Calculated properties

| crystal | symmetry | case | method | remark | surface energy [J/m²] |
|---|---|---|---|---|---|
| (210)-oriented Ru<sub>4</sub>SnTa<sub>2</sub>Zn surface | Fd-3m, #227 | - | r2SCAN | - | 2.82 |
| (10-18)-oriented N<sub>5</sub>V<sub>4</sub> surface | P6<sub>3</sub>/mmc, #194 | - | PBEsol | - | 2.80 |
| (110)-oriented Au<sub>4</sub>ScTi surface | P4/mmm, #123 | - | r2SCAN | - | 1.25 |
| (201)-oriented FeO<sub>3</sub>Sb surface | Pnma, #62 | - | r2SCAN+U | perhaps lowered by a distortion | 0.26 |
| (11-24)-oriented AcInZn surface | P6<sub>3</sub>mc, #186 | - | r2SCAN+rVV10 | - | 1.10 |
| (110)-oriented As<sub>2</sub>BeFe<sub>2</sub> surface | P2<sub>1</sub>/m, #11 | - | r2SCAN | - | 1.03 |
| (113)-oriented Al<sub>7</sub>Ti surface | P4/mmm, #123 | - | r2SCAN | - | 1.08 |
| (110)-oriented orthorhombic magnesium silicon nitride surface | - | - | r2SCAN+rVV10 | - | 2.34 |
| (310)-oriented GeMg<sub>4</sub>P<sub>4</sub> surface | P-43m, #215 | - | r2SCAN | - | 0.54 |
| Ir2Pt6BeSi3 | Cmmm | (111) surface | r2SCAN | - | 2.24 |
| Cr3Si4 | I4/mmm | (001) surface, no spin | r2SCAN | - | 2.52 |
| (111)-oriented B<sub>4</sub>RuTc surface | Pmmn, #59 | - | r2SCAN | - | 3.13 |
| (001)-oriented ordered Tc<sub>2</sub>Ge<sub>0.5</sub>Si<sub>0.5</sub> surface | P4/mmm, #123 | - | PBEsol | - | 1.91 |
| Cs2(NO3)Br | Pnma | (100) surface | r2SCAN+rVV10 | - | 0.24 |
| (021)-oriented epsilon-Cu<sub>3</sub>Sn surface | Pmmn, #59 | - | r2SCAN | - | 0.94 |
| (211)-oriented Br<sub>6</sub>CdCs<sub>2</sub>Mg surface | Fm-3m, #225 | - | r2SCAN+rVV10 | - | 0.29 |
| (211)-oriented NbRhTa<sub>2</sub> surface | Fm-3m, #225 | - | r2SCAN | - | 2.81 |
| (116)-oriented Co<sub>4</sub>Fe<sub>4</sub>Ga<sub>2</sub>TiZn surface | I-4m2, #119 | - | r2SCAN | - | 1.99 |
| (001)-oriented terbium oxide chloride surface | P4/nmm, #129 | - | r2SCAN | - | 0.19 |
| (301)-oriented S<sub>5</sub>Sn<sub>4</sub> surface | I4/m, #87 | - | r2SCAN+rVV10 | - | 0.29 |
| (100)-oriented AuGeTe<sub>3</sub>Tl surface | I422, #97 | - | r2SCAN | - | 0.15 |
| (210)-oriented Bi<sub>2</sub>Mn<sub>2</sub>O<sub>7</sub> surface | Fd-3m, #227 | - | r2SCAN+U | may be polar | 0.87 |
| WB | P-6m2 | (21-31) surface | r2SCAN | - | 1.41 |
| (11-20)-oriented F<sub>6</sub>PbRa surface | R-3, #148 | - | r2SCAN | - | 0.27 |
| CoAl5Te3O18 | P321 | (01-11) surface, no spin | r2SCAN | may be polar | 1.67 |
| (111)-oriented ordered IrSn<sub>1.75</sub>Ge<sub>0.25</sub> surface | P-43m, #215 | - | r2SCAN | - | 0.81 |
| FeCoNi2 | P4/mmm | (221) surface | r2SCAN | - | 2.61 |
| (210)-oriented BaLu<sub>2</sub>MnO<sub>5</sub> surface | Pnma, #62 | - | r2SCAN+U | - | 1.16 |
| (11-24)-oriented stannous telluride surface | P6<sub>3</sub>mc, #186 | - | r2SCAN+rVV10 | - | 0.40 |
| Al3Si2 | R-3m | (01-15) surface | r2SCAN | - | 0.76 |
| (10-10)-oriented GaMo<sub>3</sub>NaO<sub>8</sub> surface | P6<sub>3</sub>mc, #186 | - | r2SCAN+U | - | 1.24 |
| (101)-oriented GeHf<sub>2</sub>O<sub>6</sub> surface | P4<sub>2</sub>/mnm, #136 | - | r2SCAN | - | 1.33 |